Simulation summary

Formula  Space group  Theory  ΔE(VB1–VB2) [eV]
Na2CaMgSb2  Pmc21  r2SCAN+rVV10  0.11
CsKTe  P4/nmm  r2SCAN+rVV10  0.00
triclinic C18H13Cl2NO2  P-1, no. 2  r2SCAN+rVV10  0.03
monoclinic K2NaSmCl6  P21/c, no. 14  r2SCAN+rVV10  0.00
rhombohedral Ba2SmBiO6  R-3, no. 148  r2SCAN  0.03
monoclinic C12H8N4S4Zn  C2/c, no. 15  r2SCAN+rVV10  0.00
orthorhombic CsTlTiO3  Cmcm, no. 63  r2SCAN  0.00
monoclinic RbKGeSeS2  C2/m, no. 12  r2SCAN+rVV10  0.12
rhombohedral FrRbI2  R-3m, no. 166  r2SCAN+rVV10  0.00
AgAu3S2  R-3m  r2SCAN+rVV10  0.00
monoclinic Li3PaI2Cl6  C2/m, no. 12  r2SCAN+rVV10  0.00
orthorhombic RbMgRhF6  Imma, no. 74  r2SCAN  0.03
MgB2O4  C2/c  r2SCAN  0.17
hexagonal PrCd3P3  P63/mmc, no. 194  r2SCAN  0.00
monoclinic SrAg2SiSe2S2  C2, no. 5  r2SCAN  1.53
tetragonal Rb2PBr5  I4mm, no. 107  r2SCAN+rVV10  0.79
rhombohedral RbBa2IO6  R-3, no. 148  r2SCAN  0.15
trigonal Ta3SeCl7  P3m1, no. 156  r2SCAN+rVV10  0.04
orthorhombic KCuZrS3  Cmcm, no. 63  r2SCAN  0.28
monoclinic C2H12BI3N2  P21/m, no. 11  r2SCAN+rVV10  0.00
triclinic RbLiTeO3·2H2O  P1, no. 1  r2SCAN  0.57
PtGeSeS2  C2/m  r2SCAN+rVV10  0.30
trigonal Ca3Cu2Zn2P4  P-3m1, no. 164  r2SCAN  0.00
cubic ordered In0.75Ga0.25P  P-43m, no. 215  r2SCAN  0.00
hexagonal KAg5S3  P-62c, no. 190  r2SCAN  0.00
Mg5CdS6  C2/m  r2SCAN  0.41
tetragonal Rb2TiBr5Cl  I4mm, no. 107  r2SCAN+rVV10  0.00
tetragonal YAgTe2O8  I-4, no. 82  r2SCAN  0.18
monoclinic Na2NpN3  C2/m, no. 12  r2SCAN  0.26
monoclinic C4H10BN3  P21/c, no. 14  r2SCAN+rVV10  0.00
monoclinic BaSrGeO4  P21/m, no. 11  r2SCAN  0.16
Cs3ZnBr5  I4/mcm  r2SCAN+rVV10  0.00